Calculated properties

With r²SCAN, we obtain for YGa (space group Pm-3m) a bare plasma frequency ω$_{pl}$ of 4.26 eV, a Fermi-surface rms average of v$_F$ of 6.46 ×10⁵ m/s and a ρ$_{0λ}$ product of 19.5 ×10⁻¹⁶ Ω m².

With HSE06, we obtain for geminite (CuHAsO$_4$·H$_2$O) a calculated minimum direct band gap of 3.88 eV.

With r²SCAN+rVV10 shifted to the HSE06 gap, we obtain for Tl2CaGeCl6 (space group R-3) a zero-frequency electronic refractive index of 1.99, an ε$_{inf}$ of 3.94, an index of refraction at 589 nm of 2.05, a Δn (long-wavelength limit) of 0.036, a birefringence (λ = 589 nm) of 0.037 and a V-number of 22.

Calculations on Ba$_2$CuZn$_6$Al (space group R-3m, no. 166) with r²SCAN yield a formation energy per atom of -0.22 eV/atom.